Computed values

Ti(CH3)Cl adsorbed on Si/Ti-terminated Ti5Si3(0001) / rev-vdW-DF2 (remark: the program warned about an electronic state) / Ti–Cl bond length in the adsorbate 2.41 Å